Simulation summary

ZB InP, Al_In, neutral charge state by hybrid DFT (HSE06) -> aluminum–phosphorus distance for the 4 closest phosphorus neighbors 2.41 Å, force constant k of the Al–P stretch (4 nearest P atoms) 5.2 eV/Å²
zinc-blende AlP in F-43m, no. 216 by DFT-PBEsol -> aluminum–phosphorus distance for the 4 closest phosphorus neighbors 2.37 Å, force constant k of the Al–P stretch (4 nearest P atoms) 6.3 eV/Å²